Computed values

Q: What does DFT-HSE06 give for monoclinic ordered SiSe$_{1.5}$S$_{0.5}$ in C2, monoclinic (remark: doubtful: it includes the strain energy of another functional's geometry)?
A: The ΔH$_{mix}$ relative to SiS$_2$ (I$\bar{4}$2d) and SiSe$_2$ (I$\bar{4}$2d) is 5.066 meV per atom.